Crystal & Space group & Case & Method & Result \\
\hline
Ag$_{2}$MgGeTe$_{4}$ & I-4 & - & HSE06 & calculated direct band gap 1.08 eV; bandgap calculated with spin–orbit coupling (SOC) 0.86 eV \\
Sn24O47 & Amm2 & no spin & HSE06 & cell volume per atom 12.2 Å3/atom \\